Calculated properties

monoclinic Ba2Co(PO4)2 (P2_1/c); r2SCAN+U; theoretical density: 4.54 g/cm^3
tetragonal SrPdZnSn2 (P4/nmm); DFT (r2SCAN); theoretical density: 6.97 g/cm^3